{"formula": "wurtzite Al0.75Sc0.25N with Mg on 2.08% of the cation sites and Si on 2.08% of the cation sites", "case": "stress-free, one quasi-random Al34Sc12SiMgN48 cell, lowest unconstrained path found for polarization reversal in 48 formula units", "xc": "PBEsol", "remark": "not checked against measurements", "ferroelectric switching energy barrier [meV per formula unit]": 71.5}
{"formula": "In-Ga-O in the amorphous phase (In:Ga at. ratio 2:1)", "case": "O atom (bonded to 2 In and 1 Ga; to 3 In and 1 Ga without the defect; 1.57 Å from the defect) at an O vacancy holding two H (charge +2; as one H on metal and a hydroxyl; the missing O was bonded to 2 In and 2 Ga; nearest metals Ga at 1.8 Å, Ga at 1.9 Å, In at 2.7 Å, In at 3.2 Å and Ga at 3.5 Å)", "xc": "r2SCAN", "remark": "not checked against measurements; a learned potential made the glass; includes a lasting rearrangement of the glass; without the cell's charged background, about 0.2 eV higher per unit of positive charge; with the core hole its sign may differ", "O 1s binding energy shift without final-state effects, relative to the O average in the defect-free film [eV]": -0.07, "initial-state contribution to the O 1s binding energy shift, referenced to the same atom with no defect present [eV]": -0.23}
{"formula": "O/4H-SiC(11-20) at 14.9 O per nm², starting from the bare surface", "case": "removal of one surface atom as Si(g), 1.07 nm² cell", "xc": "r2SCAN+rVV10", "remark": "not checked against measurements; a lower structure may exist; a rebuilt layer, which a real surface needn't reach; an upper bound", "removal energy at the easiest site found, with any ligands taken from the surface [eV]": 7.49}
{"formula": "ordered Hf0.5Zr0.5O2", "sg": "Pc", "case": "(La_Zr–V_O) defect complex, on the O site with 1 Hf + 2 Zr neighbours at a mean 2.11 Å, net spin 1 μB at charge 0 and 0 μB at charge -1", "xc": "r2SCAN", "remark": "the host also self-traps holes; such values missed their lab check", "emission FWHM at 0 K for hole capture in charge state -1 [eV]": 0.47}
{"formula": "Al[N(CH3)2]2Cl adsorbate on the Al-terminated Ni2Al3(10-11) slab", "xc": "rev-vdW-DF2", "remark": "this method missed its lab check", "adsorption energy E_ads (negative = bound) [eV]": -3.38, "reaction energy of formation from solid aluminum and the gases CH4, NH3, HCl and H2 [eV]": -1.20}
{"formula": "aqueous etch step in which OH⁻ breaks the Si-O bond of the Ti-silicate cluster Si(OH)3-OTi(OH)3", "case": "3 further explicit waters, etchant at 1 mol/L, associative path", "xc": "ωB97M-V/C-PCM//B3LYP-D4", "remark": "this method missed its lab check; includes the metal's uptake of water; the metal may hold too few waters; forms with a further bridge, which can be much lower, were left out", "relative Gibbs energy of TS1 (Si-O bond forming and H transfer, 25 °C, separated reactants taken as zero) [kJ mol⁻¹]": -6.5}
{"formula": "β-Si3N4(0001) with 6.0 NH2 and 6.0 NH per nm²", "case": "band of the antisymmetric N-C stretch of CH3 bonded to N (one mode per cell) at the reacting site after the step N-H* + Mo(NtBu)2(NMe2)2 → N-Mo(NtBu)2(NMe2)* + HNMe2, 1.5 nm² cell", "xc": "PBEsol", "remark": "not checked against measurements; the product may have lower forms; rough, from few k-points", "total in-plane IR intensity per cell (both components added) [km/mol]": 10}
{"formula": "amorphous In-Ga-Zn oxide (In:Ga:Zn = 10:1:1)", "case": "O atom (bonded to 4 In; 2.60 Å from the defect) at an O vacancy holding one H (charge +1; as H on metal; the missing O was bonded to 4 In; nearest metals In at 2.1 Å, In at 2.1 Å, In at 2.5 Å, In at 2.9 Å and Zn at 3.7 Å)", "xc": "r2SCAN", "remark": "such values missed their lab check; a learned potential made the glass", "¹⁷O quadrupole coupling constant (C_Q) [MHz]": 1.91, "quadrupolar asymmetry parameter η_Q": 0.49}